{"formula": "AmOBr", "case": "sheet", "xc": "r2SCAN", "remark": "doubtful", "density of states within about 0.4 eV of the Fermi level [states/eV per atom]": 0.821, "spin polarisation near the Fermi level [%]": 100}
{"formula": "MgC2 (magnesium acetylide)", "sg": "P4_2/mnm, No. 136", "case": "Ta at the Mg position (Ta_Mg), 1 in 16", "xc": "r2SCAN", "substitution energy [eV]": 1.5}